tetragonal TeI2 (P42/mnm)
functional: HSE
computed minimum direct energy gap: 1.450 eV

SnCdBi4Te8, sheet
functional: PBEsol+D3(BJ)
computed minimum direct energy gap: 0.323 eV